Simulation summary

Within r2SCAN+D3(BJ)-ATM, monoclinic Y₂In₂Se₃S₃ (Cm, No. 8) is found to have an electron effective mass of 0.22 electron masses.
Within TASK, orthorhombic K₄IBrCl₂F₄ (Amm2, No. 38) (remark: doubtful) is found to have an electron effective mass of 6.51 electron masses.
Within r2SCAN meta-GGA, tetragonal potassium tellurate(VI) (K₂TeO₄) (I4/mmm, No. 139) is found to have an electron effective mass of 0.65 electron masses.
orthorhombic MgP₂ (Pna2₁, No. 33) was studied in r2SCAN+D3(BJ)-ATM, where its electron effective mass equals 0.50 electron masses.
monoclinic RbSiH₂ (C2, No. 5) was studied in r2SCAN+SOC, where its electron effective mass equals 0.49 electron masses.
Within HLE17, trigonal SrSnTeO₆ (P312, No. 149) is found to have an electron effective mass of 0.58 electron masses.
Within GLLB-SC, trigonal HfSnSSe₃ (P3m1, No. 156) is found to have an electron effective mass of 0.43 electron masses.
Within AM05, trigonal MgCd₃Hg₂S₆ (P3m1, No. 156) is found to have an electron effective mass of 0.09 electron masses.